Computed values

[r2SCAN+rVV10] one Sr atom on a substrate-free 1T-ZrS2 single layer with an isolated S vacancy in the upper atomic plane of S, where it lands from above (remark: the spin state depends on the k-mesh): Sr magnetic moment (Hirshfeld) = 0.01 μB, total magnetic moment = 2 μB